| Formula | Space group | Case | Method | ΔE vs. the undeformed cell [meV/atom] | Mean in-plane stress σ_∥ (positive = tensile) [GPa] |
|---|---|---|---|---|---|
| SnSi7 | P-4m2 | -1% biaxial strain in the (001) plane | PET-MAD-S 1.6 (machine-learned potential) | 1.849 | -1.378 |
| BeCd2O3 | Imm2 | -0.8% biaxial strain in the (001) plane | DFT (r2SCAN) | 0.567 | -0.931 |